Crystal & Symmetry & Case & Theory & Remark & Result \\
\hline
(11$\bar{2}$0)-oriented intermetallic V$_3$Ru$_4$Zn surface & R$\bar{3}$m, #166 & d$_{slab}$ = 4.2 Å & HSE06 & doubtful: it includes the strain energy of another functional's geometry & surface energy 2.66 J/m² \\
intermetallic PtAg$_2$Cu$_3$ & R3m, #160 & - & EAM (force field) & - & volume 14.2 Å³ per atom \\